r²SCAN gives the asymmetric 38.8° grain boundary (-8 -11 10)/(16 -5 -2) (Σ95) in CsCl-type NiAl an excess volume divided by interface area, δV of 0.33 Å, a nearest-neighbour Al–Al spacing (minimum) of 2.47 Å, a min. Al-Ni interatomic distance, d_min of 2.26 Å and a nearest-neighbour Ni–Ni spacing (minimum) of 2.34 Å.

scalar-relativistic r2SCAN gives the iron–tantalum neutral-atom pair in isolation (lowest-energy spin-unrestricted solution found) an expectation value of the total spin-squared operator S² at r = 0.7 Å of 3.75, an expectation value of the total spin-squared operator S² at r = 0.8 Å of 0.91, an expectation value of the total spin-squared operator S² at r = 0.9 Å of 0.86, an expectation value of the total spin-squared operator S² at r = 1 Å of 0.88, an expectation value of the total spin-squared operator S² at r = 1.1 Å of 0.91 and an expectation value of the total spin-squared operator S² at r = 1.2 Å of 0.91.